Computed values

An N atom (bonded to H and 2 Si, and to Ta of the surface) of intact adsorbed SiMe3(NHSiMe3) on distorted cubic TaN(100) without adsorbates (coverage 0.65 per nm²) was studied in RPBE ΔSCF on r2SCAN+rVV10 geometries (remark: its lab check passed, but had no case like this; the thin slab distorts; the surface is metastable, as it has a lower form; the slab is probably too thin, so it may be 0.4 eV off; at best metastable, as a reacted form is lower; the hole is probably overscreened in this small cell), where its N 1s core-electron binding energy (CEBE) from E_F on a scale anchored to one measured line equals 399.71 eV and its N 1s core-level shift with respect to the substrate line equals 1.26 eV. Within r2SCAN+rVV10 on rescaled PBEsol geometries, the square-microfaceted, densely packed step (type A) on the (111) surface, terminated by N atoms, of titanium nitride (TiN) [Fm-3m, No. 225] (unreconstructed, one layer high, from the vicinal (113) surface with terraces 4.3 Å wide, lowest-energy edge termination in PBEsol at midway chemical potentials, whose least coordinated atom is N with 3 neighbours, with 0.33 fewer N atoms per period than the crystal and its terraces would have) (remark: such dipoles came out smaller than the few measured ones) is found to have a dipole moment per step-edge period μ_step (positive for a work function decrease) of 1.060 D. RuO4 adsorbed on a full inhibitor layer of 2,2,6,6-tetramethyl-3,5-heptanedione (enol) (bound by Hthd → C11H19O2* + ½ H2; 1.9 per nm²) on bare Ru(0001) (1.57 nm² cell) was studied in r2SCAN+rVV10 (remark: not checked against measurements; the adsorbed precursor is ionized, so this holds only at about one per cell), where its E_ads of the molecule (negative = bound) equals -1.06 eV. Ir(CO)/Ir(211) was studied in rev-vdW-DF2, where its shortest Ir-Ir bond length at the adsorbate/surface interface equals 2.60 Å, its d_Ir–C of the adsorbed species equals 1.86 Å and its d_C–O of the adsorbed species equals 1.16 Å. Within RPBE on r2SCAN geometries, Sb solute atom at an Ti lattice site near the I2 SF on (0001) of titanium (Ti) [P63/mmc, No. 194] (remark: not checked against measurements; the reference site may not be converged) is found to have an E_seg at the site nearest the fault plane, negative for binding of -0.408 eV. Within ωB97M(2)//PBE0-D3(BJ), the gas-phase reaction [Ca(OtBu)2]2 → 2 Ca(OtBu)2 (remark: not checked against measurements) is found to have a dissociation enthalpy (T = 298 K) of 260.0 kJ mol⁻¹. Within r2SCAN+rVV10, a capacitor at V = 0 (film: wurtzite Al0.67Sc0.33N (0001), both electrodes: TaN (111) with N termination) (8 cation planes thick, ordered alloy with zigzag chains of the rarer cation, rock-salt TaN strained to fit the film, abrupt single-domain model) (remark: not checked against measurements; the electrode is strained by up to 5.4%; an electrode reconstructed) is found to have a normal component of the electric field within the film (negative if directed against the polarisation) of -0.2 MV/cm. CH3N(C)CH3 adsorbed on RhAl(110) exposing both Al and Rh atoms was studied in r2SCAN+rVV10//rev-vdW-DF2 (remark: the same calculation in rev-vdW-DF2 missed its lab check), where its ΔE_form with CH4, NH3 and H2 gases as the energy reference equals 3.13 eV. Within ωB97X-D3(BJ), the gas-phase silylation Co(tmeda)Cl2 + Si2H6 → Co(tmeda)(SiH3)Cl + SiH3Cl (tmeda: tetramethylethylenediamine) is found to have a ΔS of reaction at 1 bar and 298 K of 9.1 J/(mol K) and a ΣZPE(products) − ΣZPE(reactants) of -0.4 kJ mol⁻¹. The reaction Hthd → C11H19O2* + H* (by C-H scission; Hthd = 2,2,6,6-tetramethyl-3,5-heptanedione (enol)) on clean copper (111) surface (1.48 nm² cell) was studied in RPBE//r2SCAN+rVV10 (remark: r2SCAN+rVV10 missed its lab check on barriers), where its reaction barrier from the adsorbed state equals 1.84 eV and its TS energy relative to separated reactants equals 2.70 eV. Within LAK on r2SCAN geometries, an O atom (neighbours Ga at 1.82 Å (which has 3 O), Zn at 1.98 Å (4 O), In at 2.11 Å (5 O); 3.37 Å from the defect) at an O vacancy (charge +1; the missing O was bonded to 1 In, 1 Ga and 1 Zn; nearest metals Ga at 1.9 Å, Zn at 2.3 Å, In at 2.6 Å, Zn at 3.0 Å and In at 3.5 Å) in amorphous In-Ga-Zn oxide (In:Ga:Zn = 4:2:3) (remark: not checked against measurements; a learned potential made the glass; it may ionize in a larger cell; this form is never the stable one in HSE06) is found to have a ¹⁷O isotropic hyperfine coupling constant of -47.9 MHz, a smallest-magnitude principal component of the oxygen-17 hyperfine interaction of -36.0 MHz, a ¹⁷O hyperfine tensor eigenvalue of second-largest magnitude of -36.5 MHz and a ¹⁷O hyperfine tensor eigenvalue of greatest magnitude of -71.3 MHz. Within ωB97M-V//ωB97X-D3(BJ), gaseous InCl3(thf) (name: trichloro(tetrahydrofuran)indium) is found to have an energy of the optimised cation relative to the vertically ionised molecule of -1.07 eV and an E⁻(R_anion) − E⁻(R_neutral) for an anion made of weakly interacting fragments of -1.44 eV. Within transition-state theory on HSE06-D3(BJ)//r2SCAN+rVV10, the reaction O-[C3H9Si]* + MoCl5 → O-MoCl4* + [C3H9Si]Cl at a full inhibitor layer of (dimethylamino)trimethylsilane (bound by SiMe3(NMe2) + H* → SiC3H9* + C2H7N; 2.8 per nm²), less one molecule per cell, on a-SiO2 with a surface OH coverage of 4.1 per nm² (1.45 nm² cell, gas at 10 Pa) (remark: not checked against measurements; an unconfirmed saddle; one patch of a glass that a learned potential made; the slab has a lower form; with estimated vibrations) is found to have a log10 of the net rate per site in s⁻¹ at 250 °C, for this reaction in the absence of competing ones of -12.2, a log10 of the net rate per site in s⁻¹ at 400 °C, for this reaction in the absence of competing ones of -9.6 and a log10 of the net rate per site in s⁻¹ at 550 °C, for this reaction in the absence of competing ones of -8.0. an extra Zn atom in organosilicate glass (SiCOH) with one methyl group to three Si (charge +2, Fermi level at mid-gap, mean over cells' lowest sites) was studied in r2SCAN+rVV10 on r2SCAN geometries (remark: not checked against measurements; the glass is a bond-switching model), where its solution energy relative to bulk Zn equals 3.29 eV and its solution energy relative to a free Zn atom equals 1.61 eV. Within HSE06, a ruthenium dopant on a silicon site in zinc blende GeSi [F-43m, No. 216] (with the pure elements as reservoirs) (remark: a hybrid suits this metal reservoir poorly; not checked against measurements) is found to have an energy of defect formation with the Fermi level at the gap centre of 1.27 eV, a defect charge state q (E_F at midgap) of 0.00 e, an E_form at the VBM (q = 0) of 1.27 eV and an E_form at the VBM (q = -1) of 2.27 eV. A nitrogen vacancy next to an iron dopant on a gallium site in alpha-gallium nitride (charge +1, spin 5/2, about Cs symmetry, nucleus: Ga with 4 N at 1.94 to 1.95 Å, 3.19 Å from the atom with the most spin, mean of 2 alike) was studied in r2SCAN on HSE06 geometries (remark: the isotropic part lacks core polarization; in a test radical the isotropic part was over 25% off the all-electron value), where its gallium-69 contact hyperfine constant equals 9.19 MHz and its ⁶⁹Ga anisotropic hyperfine parameter b (A∥ = a + 2b) equals 1.34 MHz. Ba3Ga2Al3 [P63/mmc, No. 194] (r2SCAN structure) was studied in LAK + Boltzmann transport with a constant mean free path (remark: the same calculation in r2SCAN missed its lab check), where its apparent carrier density 1/(e·abs(⟨R_H⟩)) at 295 K equals 0.778 ×10²² cm⁻³ and its Hall mobility at 295 K divided by the mean free path in nm equals 2.56 cm² V⁻¹ s⁻¹. Within PBE0-D3(BJ)//ωB97X-D3(BJ), the gas-phase dissociative electron attachment e⁻ + IrCl4 → IrCl3 + Cl⁻ (remark: not checked against measurements) is found to have a thermochemical onset at 0 K of -1.17 eV. Within r2SCAN+rVV10, wurtzite GaN containing 41.7 at.% gadolinium relative to total cations (stress-free, one quasi-random Ga28Gd20N48 cell, uniform polarization reversal through the layered hexagonal structure) (remark: this method missed its lab check; real films switch at far lower fields) is found to have an intrinsic coercive field from max. dE/dP along the path, forward switching of 28.5 MV/cm and an ideal coercive field from the steepest point of the switching energy profile, backward of 27.5 MV/cm. Within r²SCAN, polar orthorhombic (Pca21) Hf0.5Zr0.5O2 with Ga on 6.25% of the cation sites and compensating vacancies on 1.56% of the O sites ((001) film at -2% biaxial strain, one quasi-random Hf15Zr15Ga2O63 cell, uniform polarization reversal with the polar and spacer layers swapping roles) (remark: the same calculation in r2SCAN+rVV10 missed its lab check; real films switch at far lower fields) is found to have an intrinsic coercive field from max. dE/dP along the path, forward switching of 8.7 MV/cm and an ideal coercive field from the steepest point of the switching energy profile, backward of 6.7 MV/cm. a 3-atom Cu cluster on Si(100)-(2×1):H with one H on each dimer atom (lowest form found, unreacted with the surface) was studied in PBEsol (remark: the same calculation in r2SCAN+rVV10 missed its lab check; an atom lies within the surface; includes the cost of raising sunken adatoms to the surface; rests on an intact structure that is metastable against reacting with the surface; the flat form isn't level), where its cluster binding energy per atom vs. separated adatoms on the surface (positive = bound) equals 0.29 eV and its E_detach (one atom to an isolated adatom) equals 0.56 eV. A manganese dopant on a zinc site in zincite (zinc oxide) (net spin 4 μB at charge +1 and 5 μB at charge 0) was studied in HISS (remark: this method missed its lab check), where its (+1/0) level relative to the valence band maximum equals 1.31 eV and its donor ionization energy (+1/0) equals 2.15 eV. P42/nmc-phase Hf0.5Zr0.5O2 with 6.25% Al and 6.25% Gd cation substitution, compensated by vacancies on 3.12% of the O sites (stress-free, one quasi-random Hf14Zr14Al2Gd2O62 cell) was studied in LDA (remark: not checked against measurements; the tetragonal cell is distorted, and is tetragonal only on average), where its mean high-frequency relative permittivity equals 5.13. Within BEEF-vdW on rescaled rev-vdW-DF2 geometries, a single Si-for-Ru substitution in the terminating Al/Ru plane of RuAl(110) (remark: the same calculation in rev-vdW-DF2 missed its lab check on pure metals) is found to have a substitution energy of Si for Ru relative to bulk Si and bulk Ru of -0.56 eV and an impurity segregation energy, E(this site) − E(same site type 4.2 Å deep) of -1.36 eV.